Crystal & System & Functional & Remark & Result \\
\hline
bare In0.5Ga0.5As(110) & surface As atom (bonded to 2 Ga and In, and to O of the adsorbate; 0.6 Å below the adsorbate-free surface's top heavy atom) beside intact adsorbed O3, coverage 0.69 per nm² & r²SCAN ΔSCF on r²SCAN+rVV10 geometries & its lab check passed, but had no case like this; the alloy is an ordered stand-in; at best metastable, as a reacted form is lower & As 3d5/2 BE shift from the substrate signal 1.19 eV; As 3d5/2 BE shift from the substrate line (initial-state part only) 1.04 eV; core-hole screening contribution to the As 3d5/2 BE shift relative to the substrate signal 0.15 eV \\
bare GaAs(110) surface & surface As atom (bonded to 2 Ga, and to O of the adsorbate; 0.1 Å above the adsorbate-free surface's top heavy atom) beside reacted H2O2 (split into H2O (on Ga) and O (on As and Ga)), coverage 0.74 per nm² & HSE06 ΔSCF on r²SCAN+rVV10 geometries & its lab check passed, but had no case like this; other products may be lower & As 3d5/2 BE shift from the substrate signal 0.52 eV \\
clean monoclinic HfO$_{2}$(001) surface & As atom (bonded to 3 H, and to Hf of the surface) of intact adsorbed AsH3, coverage 0.95 per nm² & HSE06 ΔSCF on r²SCAN+rVV10 geometries & not checked against measurements; the surface is metastable, as it has a lower form & ΔE$_{B}$(As 3d5/2) relative to As bound to 3 H in AsH$_{3}$(g) -0.10 eV \\